r2SCAN meta-GGA predicts that cubic MgRu2Si [Fm-3m] has a bulk modulus of 212 GPa. r2SCAN+U gives tetragonal CaMnF4 [I4/mcm] a formation energy of -3.58 eV per atom. r2SCAN meta-GGA predicts that colquiriite-type LiCaVF6 has a density of 3.16 g/cm³, an energy above competing phases of 0 meV/atom and a cohesive energy of 5.10 eV/atom. DFT (PBE) predicts that rhombohedral Ca5La2C [R-3m] has a density of 2.80 g/cm³, an energy above competing phases of 16 meV/atom, a cohesive energy of 3.26 eV/atom and a states at Fermi level of 1.23 per eV per atom. r2SCAN meta-GGA predicts that LiSrGaAs2 [Cmme] has a net magnetic moment of 0.00 μB per atom. r2SCAN meta-GGA gives CsFeGeO4 [C2] a volume of 18.2 Å³ per atom. r2SCAN with spin-orbit coupling gives B2 thallium monochloride a band gap with spin-orbit coupling in r2SCAN of 1.80 eV. In the lab, TlCl (Pm-3m) shows a band gap of 3.2 eV (cubic). r2SCAN meta-GGA predicts that rhombohedral Cr2V3Se6 [R3] has a volume of 19.3 Å³ per atom. HSE06 hybrid DFT predicts that BaBi3O5Cl [Cm] has a calculated least direct gap of 3.07 eV, a density of 7.08 g/cm³ and an energy above competing phases of 117 meV/atom. PBE force theorem, Monte Carlo gives cubic Fe3Co4Ge [Im-3m] (transition: Curie) a Curie temperature by the force theorem of 1304 K. HSE06 hybrid DFT gives orthorhombic aluminum fluoride oxide [Pmn2_1] a calculated band gap of 6.47 eV. r2SCAN meta-GGA predicts that CsAu3Sb2 [R-3m] has a density of 6.59 g/cm³ and a cohesive energy of 2.91 eV/atom. r2SCAN meta-GGA gives monoclinic MgAl2SiN4 [Pc] a density of 3.21 g/cm³, an energy above competing phases of 27 meV/atom and a cohesive energy of 5.56 eV/atom. DFT (PBE) predicts that trigonal GaSi2Te [P-3m1] has a net magnetic moment of 0.00 μB per atom. DFT (PBE) gives LaAu [Pm-3m] a density of 10.27 g/cm³, an energy above competing phases of 49 meV/atom, a cohesive energy of 4.42 eV/atom and a states at Fermi level of 0.90 per eV per atom. r2SCAN meta-GGA predicts that trigonal NaCuCo2O4 [P-3m1] has a density of 5.84 g/cm³, an energy above competing phases of 1 meV/atom and a cohesive energy of 4.57 eV/atom.